DFT results

## KSr₂NpCl₈ in Pmmm, no. 47
r2SCAN+rVV10 results
Np local moment: 3.74 μ_B

## Pu2Ti2O5S2 in I4/mmm
r2SCAN results
Pu local moment: 4.37 μ_B
Ti local moment: 0.10 μ_B
S local moment: -0.05 μ_B

## ordered Eu₂NBr₀.₅Cl₀.₅ in P6̄m2, no. 187
r2SCAN results
N local moment: -0.23 μ_B

## K₃AcNp₂Se₆ in C2/m, no. 12
r2SCAN+rVV10 results
Np local moment: 3.76 μ_B